Q: What does HSEsol+SOC give for an Al dopant on a Sn site (Al_Sn) in a sheet of NbSn₂S₆ (1 out of 8)?
A: The work function is 6.2 eV.

Q: What does r2SCAN+SOC give for the tetragonal ZrVAg(100) surface in #129 (slab thickness = 10.7 Å)?
A: The work function is 3.6 eV.

Task: estimate the DFT (r2SCAN) result for the tetragonal Nb₂Pt(101) surface in #140 (slab thickness = 6.0 Å).
Answer: work function 4.3 eV

Task: estimate the N12 result for the hexagonal TaIrCo(10-10) surface in #194 (slab thickness = 14.6 Å).
Answer: work function 3.5 eV

Task: estimate the DFT (PBEsol) result for the cubic Cs₂RuCl₆(110) surface in #225 (slab thickness = 7.2 Å).
Answer: work function 5.6 eV

Q: What does hybrid DFT (HSE06) give for the (110) surface of RhPt5 in P4/mmm (3.9 Å film)?
A: The work function is 5.8 eV.

Q: What does EV93 give for the (110) surface of Ti8Ir2Ga in C2/m (4.1 Å film)?
A: The work function is 3.0 eV.

Q: What does DFT (PBEsol) give for Zr substituting for Nb in a sheet of NbTe3 (1 in 8) (remark: doubtful)?
A: The work function is 4.9 eV.

Task: estimate the DFT (r2SCAN) result for the tetragonal LaNi₄Ge₂(101) surface in #140 (slab thickness = 5.2 Å).
Answer: work function 3.5 eV

Q: What does r2SCAN+rVV10 give for the orthorhombic NiGe(010) surface in #62 (slab thickness = 3.4 Å)?
A: The work function is 5.0 eV.

Task: estimate the DFT-LDA result for a (10-10) film of MgAl2B6 (about 14 Å thick ({11-20} on the underlying hexagonal axes)) (remark: doubtful).
Answer: work function 5.2 eV

Task: estimate the DFT (r2SCAN) result for the orthorhombic Ta₃Pd(100) surface in #65 (slab thickness = 10.3 Å).
Answer: work function 4.0 eV